{"formula": "surface step Ti(C6H6)2* → Ti(C6H6)* + C6H6* on Si-terminated C54-TiSi2(111) with a preadsorbed Si coverage of 8.8 nm⁻²", "case": "lateral cell area: 1.82 nm²", "xc": "r2SCAN+rVV10//rev-vdW-DF2", "remark": "the same calculation in rev-vdW-DF2 missed its lab check on clean surfaces' barriers; the search may have missed a lower arrangement of the layer; DFT didn't follow the whole path; the clean surface's value is doubtful", "TS energy shift, covered minus clean surface, gas-referenced [eV]": -0.90}